Calculated properties

We ran RPBE+D3 on a neutral In interstitial in InGa3Te2Se2 (P3m1) (32-atom cell, from the pure elements) (remark: doubtful: it includes the strain energy of another functional's geometry) and found that its E_form is 1.88 eV.
We ran DFT-PBE on a neutral Ge-on-Si antisite (site 1 of 3) in SiGe (C2/m) (36-atom cell, Si-rich) and found that its E_form is -0.03 eV.
When Pt_i⁰ in Al4CuPt (No. 123) (24-atom supercell, referenced to the pure elements) is calculated with r2SCAN+rVV10 (remark: doubtful: it includes the strain energy of another functional's geometry), the E_form is -2.44 eV.
When V_Sr⁰ in IrSrO3 (No. 63) (30-atom supercell, referenced to the pure elements) is calculated with RPBE (remark: doubtful: it includes the strain energy of another functional's geometry), the E_form is 5.07 eV.